Simulation summary

crystal & space group & case & functional & remark & result \\
\hline
monoclinic HfO2(010) between TiN(001) electrodes with 3.7 more O per nm² & - & O atom (bonded to 3 Hf at 2.01 to 2.16 Å; 2.7 Å from the defect's centre; 4.1 Å into the monoclinic HfO2(010) from the electrode's outer plane) at H on O's site (2.0 Å into the monoclinic HfO2(010) from the electrode's outer plane) in a stack & LAK ΔSCF on r2SCAN geometries & atoms' shifts narrowly missed their lab check; one small model of the interface & O 1s core-level shift relative to the same atom in the defect-free structure 0.16 eV \\
bulk diffusion of Al in Ir & - & - & GGA-PBEsol & the same calculation in r2SCAN missed its lab check & E_m(Al_Ir–V_Ir) 2.60 eV \\
gallium vacancy in the vicinity of the interface between a pseudomorphic Al0.25Ga0.75N layer and GaN(0001) & - & 1.0 Å into the Al0.25Ga0.75N from interface 2, the N face, (000-1), of GaN against Al0.25Ga0.75N, at a site bonded to 4 N & HSE & one site in one model; this method missed its lab check & isotropic 14N hyperfine splitting constant of the atom bearing the most spin density, in the 0 charge state 11.7 MHz \\
interstitial O in amorphous InGaZnO4 of low density (4.75 g/cm³) & - & mean over sites & r²SCAN & a learned potential made the glass; not checked against measurements, and a related check on crystals missed; the RPA puts such levels lower in energy & (0/-2) thermodynamic transition level below the conduction band edge 1.01 eV \\
bare Ti(0001) & - & ordered monolayer of the carboxylic acid C5H10O2 (R-COOH → RCOO* + ½ H2, R = butyl), 3.85 molecules per nm², 2 per cell & BEEF-vdW on rev-vdW-DF2 geometries & this kind of calculation missed its lab check; r2SCAN+rVV10's magnetism here may be an artefact; such changes were mostly too negative; a carboxylate has bent over, and binds through its carbon too; without spin, though the layer may be magnetic & work function difference (coated minus uncoated) -1.38 eV \\
ZB Al0.67Sc0.33N containing 8.33% magnesium and 8.33% silicon (cation basis) & - & stress-free, one quasi-random Al24Sc16Si4Mg4N48 cell & r²SCAN & not checked against measurements & cell length a 4.545 Å \\
initially bare Al(111), then modified (added F: 7.3 per nm²) & - & recoil ejection of AlF from the surface, kick along the outward normal to the group AlF as a whole with ligands that it shared with its neighbours, which has 7 Al-Al and 1 F-Al bonds to the surface and whose Al lies 4.69 Å below the highest atom, 0.83 nm² cell at 0 K & PBEsol on r2SCAN geometries & the same calculation in r2SCAN missed its lab check on differences between elements' cohesive energies & single-point removal energy of neutral AlF with no geometry optimization 3.96 eV \\
Ge–Si oxidation by HO2⁻(aq) in SiGe modeled as the GeH2(SiH3)-SiH3 cluster & - & 4 further explicit waters, etchant at 1 mol/L, multistep oxidation & ωB97M-V/SMD//B3LYP-D4 & this method missed its lab check; the change with temperature is unreliable; ωB97M-V's barriers for Ge and SiGe are far above those from measured etch rates & activation free energy at 80 °C (largest rise from the reactants or any earlier minimum) 54.0 kJ mol⁻¹; log10 k (Eyring, per bond, k in s⁻¹, 80 °C, 1 M etchant) 4.9 \\
the reaction HCOOH* → HCO* + OH* on Ru(10-15) precovered with 1.2 dmpd per nm² & - & 1.69 nm² cell, dmpd: 2,4-dimethylpentadienyl & optB88-vdW//rev-vdW-DF2 & the same calculation in rev-vdW-DF2 missed its lab check on clean surfaces' barriers; the clean surface's cell may differ in width & coverage-induced shift of the transition-state energy from its clean-surface value, both relative to the gas phase -0.03 eV \\
Pd2In & Pnma & (100) top surface, current along [010], single crystal with fully diffuse surfaces & r2SCAN + a Boltzmann size-effect model & not checked against measurements; its bulk resistivity comes from a calculation that missed its lab check & ρ(295 K) of a square wire, w = h = 5 nm 28.3 micro-ohm cm; ρ(295 K) of a square wire, w = h = 10 nm 19.1 micro-ohm cm; ρ(295 K) of a square wire, w = h = 20 nm 14.4 micro-ohm cm \\
MoN & Pnma, orthorhombic & phosphorus interstitial (P_{i}), another low site, P takes a site of N and pushes that atom out, P next to 6 Mo and 7 N, host N displaced off the lattice sites, 0.07 Å from the nearest ideal N site & RPBE on rescaled r2SCAN geometries & not checked against measurements; the small cell strains the interstitial, raising its energy & ΔE without ZPE vs. the lowest-energy r2SCAN site (P next to 6 Mo and 7 N, host N off-lattice) 0.22 eV \\
amorphous In-Zn mixed oxide with a molar In-to-Zn ratio of 1:2 & - & O atom (bonded to 2 In and 3 Zn at 2.11 to 2.21 Å), defect-free, quenched sample 3 & HSE06 on r2SCAN geometries & such values missed their lab check; a learned potential made the glass & ¹⁷O NMR quadrupolar coupling parameter C_Q -1.74 MHz \\
Co2Si & Pnma, orthorhombic & randomly distributed O interstitials, 6.2 per 100 lattice sites, begun with parallel moments, atoms at rest, averaged over directions, two spin channels in parallel & r2SCAN + Kubo-Greenwood on PBEsol geometries & not checked against measurements; spin mixing could raise it; the host has few or slow carriers, so it may be off severalfold; any ferromagnetism of this host is weak, and may not be real; this functional tends to overestimate metals' moments & residual resistivity ρ_0 185 micro-ohm cm; concentration-normalised residual resistivity of the defects 30 μΩ cm per % of sites \\
V_O–N complex near the a-Al2O3/a-InGa3Zn2O8 interface & - & 1.2 Å into the amorphous Al2O3 from interface 1 & HISS & one site in one model; a metastable level in HSE06; the same calculation in HSE06 missed its lab check & trap energy E_T − E_V for the +2/+1 transition, with respect to the a-InGa3Zn2O8 valence band 2.04 eV \\
Si(100)-(2×1), with one NH2 and one H on each dimer, and every NH2 on the same side of the row & - & I atom (no bond to the surface; accepting 2 H bonds from N) of reacted SiH2I2 (split into H2ISi (on N) and I (with no bond to the surface)), coverage 0.85 per nm² & r2SCAN ΔSCF on r2SCAN+rVV10 geometries & not checked against measurements; other products may be lower & I 3d5/2 core-electron binding energy shift (ΔCEBE) relative to I bound to Si in an isolated SiH2I2 molecule -4.28 eV; I 3d5/2 CLS in the initial-state approximation, relative to I bonded to Si in isolated SiH2I2 molecules -2.40 eV; final-state relaxation contribution to the I 3d5/2 chemical shift from iodine bonded to silicon in the free SiH2I2 molecule -1.88 eV \\
(Mg, Nb) co-doped monoclinic HfO2 (P21/c) with 6.25% Mg and 12.5% Nb on the cation sites & - & stress-free, one quasi-random Hf26Nb4Mg2O64 cell & GGA-PBEsol & not checked against measurements & average ion-clamped dielectric constant ε_∞ 5.12 \\
H₁/h-BN monolayer (single adatom) & - & - & transition-state theory on PBEsol & the same calculation in r2SCAN+rVV10 missed its lab check on barriers; the prefactor is assumed, and may be tenfold off; only a scale, as the barrier is under 3 kT & single-path hopping rate in the most favourable direction at 250 °C 5.7e+11 s⁻¹; single-path hopping rate in the most favourable direction at 400 °C 1.4e+12 s⁻¹ \\
RhSi & Pnma, orthorhombic & migration of the cadmium interstitial, axes b < a < c & RPBE on r2SCAN geometries & not checked against measurements & energy barrier for migration parallel to [010] 1.63 eV; in-plane migration barrier, (100) plane 1.78 eV; migration barrier in all three dimensions 1.78 eV; solution energy at the highest saddle point, relative to bulk Cd 5.58 eV \\
Cl_i defect in amorphous In-Ga oxide, cation ratio In:Ga = 1:5 & - & at a site where it rests at charge -1 as a chloride ion, with Cl bonded to In at 2.52 Å, Ga at 2.66 Å, Fermi level at the conduction band minimum, against ½Cl2 & r²SCAN & a learned potential made the glass; not checked against measurements; one site in one model; includes a lasting rearrangement of the glass & formation energy in charge state -1 -0.88 eV \\
β-Si3N4(0001) with 6.0 NH2/nm² and 6.0 NH/nm² & - & band of the wag of NH2 bonded to two Si (mixed with the twist of NH2 bonded to two Si; one mode per cell) at the reacting site before the step N-MoCl4* + NH3 → N-MoCl3(NH2)* + HCl (earlier: MoCl5 binds at N-H and loses Cl as HCl; one surface proton had also moved), 1.5 nm² cell & r2SCAN+rVV10 & not checked against measurements & infrared band strength per cell for out-of-plane polarisation 14 km/mol \\
MgO & Fm-3m, cubic & defect pair of scandium replacing magnesium and scandium replacing magnesium (Sc_{Mg}–Sc_{Mg}), charge +1, spin 1/2, about D2h symmetry, nucleus: Sc with 6 O at 2.11 to 2.17 Å, part of the defect and with the most spin, mean of 2 alike & HSE & not checked against measurements & scandium-45 quadrupole coupling constant (QCC) 1.94 MHz; η 0.45 \\
hydroxyl-covered m-ZrO2(-111) bearing 4.5 bridging OH/nm² & - & ordered monolayer of the silanetriol C4H12O3Si (O-H* + R-Si(OH)3 → O-Si(OH)2R* + H2O, R = butyl), 2.25 molecules per nm², 1 per cell & r2SCAN+rVV10 on rev-vdW-DF2 geometries & this kind of calculation missed its lab check; such changes were mostly too negative; the silanes aren't cross-linked; protons moved, so the layer isn't quite the equation's product; includes a rearrangement of the surface & vacuum level shift ΔE_vac on coating, excluding band bending -0.65 eV \\
cubic CdTe & - & tin replacing cadmium (Sn_{Cd}), charge +2 & r²SCAN & such values missed their lab check, which had only other elements & initial-state Te 3d BE shift vs. the perfect crystal (avg. of 4 atoms, 2.8 Å from defect center) 1.18 eV; initial-state Cd 3d BE shift vs. the perfect crystal (avg. of 11 atoms, 4.7 Å from defect center) 0.58 eV \\
Ir adatom on single-layer 1T-HfSe2 & - & - & r2SCAN+rVV10 & may depend on the cell and k-mesh & shortest adatom–Se bond length at the global-minimum site 2.41 Å; height h at the preferred adsorption site, above the top atom of the clean surface 0.33 Å; net Bader charge at the lowest-energy adsorption site -0.47 e; unsigned Hirshfeld spin moment of the adatom in its ground-state adsorption site 0.47 μB \\
C dangling bond (backed by three Si) with added OH near the interface of Al2O3 on 4H-SiC(0001) & - & 1.0 Å into the 4H-SiC from interface 2, the C face, (000-1), of 4H-SiC against Al2O3 & r²SCAN & one site in one model; the site was built around H, so may be tight; a lower structure may be missing; its depth differs with its charge; not checked against measurements & OH binding energy (positive = bound) vs. the free radical, charge state 0 before and after 3.47 eV; binding energy (positive if bound) relative to a free OH radical (Fermi level at the VBM of 4H-SiC) 3.47 eV \\
cubic SrTiO3 & Pm-3m & Cd on Sr's site & HSE & the carriers may be the host's own; a charge may not be stable; the host's gap is unsure & (+2/0) thermodynamic transition level above the valence band edge 0.77 eV; (+2/0) thermodynamic transition level below the conduction band edge 2.56 eV \\
Si0.5Ge0.5(100) with OH-terminated Si and H-terminated Ge on every dimer, on alternate sides of the row & - & reaction O-H* + InMe3 → O-InMe2* + CH4 (first ligand exchange), 1.22 nm² cell & RPBE//r2SCAN+rVV10 & r2SCAN+rVV10 missed its lab check on barriers; one random arrangement of the alloy & energy barrier measured from the adsorbed state 0.72 eV; transition-state energy relative to the separated reactants 0.74 eV; activation energy of the reverse reaction starting from the adsorbed products 1.57 eV \\
amorphous multicomponent oxide with In, Ga and Zn cations in a mole ratio of 3:1:2 & - & Zn atom (bonded to 5 O; 3.49 Å from the defect) at an O vacancy (charge 0; the missing O was bonded to 3 In; nearest metals In at 1.9 Å, In at 1.9 Å, In at 2.3 Å, Zn at 3.5 Å and Zn at 3.5 Å) & r²SCAN & not checked against measurements; a learned potential made the glass; with the core hole its sign may differ & initial-state contribution to the Zn 1s binding energy shift from the average over Zn atoms in the defect-free film 0.06 eV; initial-state chemical shift of the Zn 1s XPS binding energy from the same atom's defect-free value -0.02 eV \\
HfSi2 & Cmcm, orthorhombic & cleavage fracture on (110) planes, C49 structure, axes c < a < b, cut between atomic planes 0.70 Å apart, with Si outermost on both sides & RPBE on rescaled r2SCAN geometries & not checked against measurements; may be of another magnetic state & ideal work of separation W_sep to create two unrelaxed surfaces 3.55 J/m2; rigid-block cohesive strength estimated at the separation of maximum traction in r2SCAN 23.3 GPa \\
gas-phase dissociative ionization e⁻ + MgCp(CF3) → Mg(CF3)⁺ + Cp + 2 e⁻ & - & - & r2SCAN-D4//ωB97X-D3(BJ) & not checked against measurements & 0 K thermochemical threshold energy 11.04 eV \\
Be-Si co-doped wurtzite GaN with 4.17% Be and 4.17% Si on the cation sites & - & stress-free, one quasi-random Ga44Be2Si2N48 cell & r²SCAN & not checked against measurements & cell length a 3.160 Å; cell length c 5.146 Å \\
orthorhombic (Pca2_1) Hf0.5Zr0.5O2(001) ferroelectric capacitor with W(110) electrodes at zero bias & - & 8 cation planes thick, ordered alloy, bcc W strained to fit the film, abrupt single-domain model, polarization counted from cubic fluorite, with Mg in place of all the outermost cations and 1 O removed for each outermost cation at its top interface, polarized toward the top interface & r2SCAN+rVV10 & the same calculation in HSE06 missed its lab check; the film became distorted at an interface & φ_Bn at the interface where P points from the electrode into the film 1.61 eV; conduction-band offset from the electrode Fermi level (P toward the interface) 2.33 eV; hole barrier Φ_h at the interface with negative bound polarization charge 3.00 eV; hole barrier height for polarization directed toward the interface 2.28 eV \\